DFT results

Within r²SCAN+rVV10, the band of the Si-O stretch of O bonded to Si and Sn (mixed with the Sn-O stretch of O bonded to Si and Sn; one mode per cell) at the reacting site before the step Sn-O-H* + HfCl4 → Sn-O-HfCl3* + HCl (earlier: SnCl4 binds at O-H and loses Cl as HCl, then H2O replaces the grafted group's Cl with OH, releasing HCl (three times)) on α-cristobalite SiO2(101) with a single-silanol density of 4.9 nm⁻² (in-plane cell area of 1.6 nm²) (remark: not checked against measurements) is found to have an IR intensity per cell from the dynamic dipole normal to the surface of 440 km/mol.